Simulation summary

formula & symmetry & functional & result \\
\hline
Rb2SiF6 & Fm-3m & r2SCAN meta-GGA & elastic tensor component C11 33.8 GPa; elastic tensor component C12 16.2 GPa; elastic tensor component C44 9.9 GPa \\
hexagonal Na6WP4 & P63mc, No. 186 & r2SCAN meta-GGA & m_e* (DOS) 6.4 mₑ; electron effective density of states (Nc) at 300 K 4.1e+20 cm⁻³; energy of the next conduction band above the lowest one 0.00 eV; effective mass (holes) 2.4 mₑ; density-of-states mass m_d* for holes 6.8 mₑ; VB effective density of states at 300 K 4.5e+20 cm⁻³ \\
tetragonal ordered Hf1.5Zr0.5Mn & P4/mmm, No. 123 & r2SCAN meta-GGA & mean Bader charge on hafnium atoms 0.38 e; mean Bader charge on zirconium atoms 0.37 e; mean Bader charge on manganese atoms -0.76 e \\
cubic NiPtCuZn & F-43m, No. 216 & r2SCAN meta-GGA & Re ε_r at 633 nm wavelength -4.9; imaginary permittivity ε″ at 633 nm 22 \\
γ′-tetrairon nitride & - & r2SCAN meta-GGA & Fermi-level DOS projected onto Fe 3d orbitals (per eV per Fe atom) 0.52; Fermi-level DOS projected onto N 2p orbitals (per eV per N atom) 0.092 \\
cubic AgSeF6 & Fm-3m, No. 225 & r2SCAN meta-GGA & bulk modulus 50 GPa \\
triclinic C6H15AgF6N3P & P-1, No. 2 & r2SCAN+rVV10 shifted to the HSE06 gap & photon energy hν at the 1 per micron onset of direct absorption 5.60 eV; calculated blueshift of the absorption onset from the bandgap 0.36 eV; photon energy hν at the 10 per micron onset of direct absorption 7.52 eV; direct absorption coefficient at 589 nm 0.00 per μm; theoretical maximum power conversion efficiency of a 0.5 μm thick solar cell from direct absorption 0.0 % \\
tetragonal LiCu2P2 & I4/mmm, No. 139 & r2SCAN meta-GGA & shear modulus of elasticity 40.8 GPa; Young's modulus 108 GPa; Poisson's ratio 0.32; ρ 4.61 g/cc; K 97.6 GPa; universal anisotropy index A^U 1.9 \\